At the r2SCAN+rVV10 level, ClF3 on fluorinated cubic bixbyite In2O3(111) with F_br at 3.4 nm⁻² (associative (non-dissociative) adsorption at 0.56 nm⁻²) (remark: partly dissociated, with a bond stretched by over 18%; at best metastable, as a reacted form is lower in r2SCAN+rVV10) shows a shortest bond length between an F atom of the adsorbate and an In atom of the surface of 2.10 Å, a shortest bond length between an Cl atom of the adsorbate and an O atom of the surface of 1.99 Å and a largest Δd(Cl-F) on adsorption of 0.381 Å.